Computed values

monoclinic Zr2GeSi3N8 [C2/m, No. 12] was studied in rSCAN (remark: doubtful: it includes the strain energy of another functional's geometry), where its enthalpy of mixing ΔH_mix from the R-3m end members Ge3Si3N8 and Zr3Si3N8 equals 70.35 meV/atom.